DFT results

When the Ti-Ta-Co-Cu compound Ti3Ta2Co4Cu (P4mm) is calculated with r²SCAN, the electronic density of states near the Fermi level (within about 0.2 eV) is 0.641 states/eV per atom, the spin polarization P close to the Fermi level is 35.76 % and the maximum local spin moment is 1.579 μB.
We ran PBE+D3 on MgCdGe2O6 (R3) (at 6 GPa) and found that its calculated Eg is 2.73 eV.
When InAl3O6 (R32) (-1% biaxial strain in the (0001) plane) is calculated with GGA-PBEsol, the strain energy is 3.126 meV atom⁻¹ and the average in-plane normal stress (+ tensile, − compressive) is -5.110 GPa.
When ZnSiN2 (R3m) is calculated with MACE-MPA-0+D3(BJ) (machine-learned potential), the V/N is 10.6 Å^3/atom.
We ran GGA-PBE on Mo2As2O (R-3m) (uniaxially strained by +3% along [0001], zero transverse strain) and found that its electronic density of states near the Fermi level (within about 0.2 eV) is 0.816 states/eV per atom.
We ran HSE06@PBE on Si2GeO6 (C222) (+2% biaxial strain parallel to (001)) and found that its calculated Eg is 6.65 eV.
When V3GeTe5Se (Fmm2) (+3% shear deformation between [010] and [001]) is calculated with PET-MAD-S 1.6 (machine-learned potential), the strain energy is 3.270 meV atom⁻¹ and the shearing stress (τ) is 1.655 GPa.
We ran GGA-PBE on gamma-CuI (F-43m) (remark: doubtful) and found that its static dielectric constant is 8.1. As measured, CuI (F-43m) has a static permittivity of 6.5.